First-principles data

| Formula | Space group | Functional | Calculated min. direct gap [eV] | Calculated E$_{gap}$ with SO coupling [eV] | Crystal density [g/cc] | Decomposition energy (negative if stable) [meV atom⁻¹] |
|---|---|---|---|---|---|---|
| BaGaIO$_6$ | No. 149 | HSE | 4.68 | 4.59 | 5.34 | -49 |